* CaLaFeTaO6 (space group Pc): r²SCAN+U B_0 157 GPa
* Sr2Zn2Sb2O (space group P63/mmc): r²SCAN + SOC valence-band spin splitting 0.00 meV, α (VB spin splitting) 0.00 eV Å, conduction-band spin splitting 0.00 meV, spin-splitting coefficient α for conduction electrons 0.00 eV Å
* tetragonal ordered Ca4As2.5P0.5 (space group I-4): r²SCAN+rVV10 mean Bader charge on calcium atoms 1.39 e, mean Bader charge on arsenic atoms -1.84 e, mean Bader charge on phosphorus atoms -1.94 e
* KAcCuO3 (space group C2/m): r²SCAN average spin moment per Cu atom including induced moments 0.56 μ_B
* green phase CuTm2BaO5: r²SCAN+U (remark: 4f levels left out) ΔE_hull 0.0 meV per atom, density 8.68 g/cm³, total moment (4f moments not included) 0.00 μB per formula unit
* FrRb2PtO2 (space group Pnnm): r²SCAN+rVV10 electron effective mass along [100] 7.5 m₀, b-axis electron effective mass 9.8 m₀, m_e* along c 11 m₀
* tetragonal intermetallic Ca2MgGa4Al3 (space group P-4m2): r²SCAN average interband dielectric loss factor ε″ over the 800–2500 nm band 21
* orthorhombic intermetallic TaW2 (space group Cmcm): r²SCAN reflectivity at 450 nm 51 %, reflectivity at 550 nm 54 %, reflectivity at 633 nm 58 %, reflectivity at 650 nm 59 %